DFT results

r²SCAN gives PrTm3S6 in P21/m a nearest neighbours (Tm–S) of 2.62 Å and a nearest neighbours (Pr–S) of 2.91 Å.

r²SCAN predicts that monazite-type YPO4 has a nearest neighbours (P–O) of 1.53 Å and a nearest neighbours (Y–O) of 2.33 Å.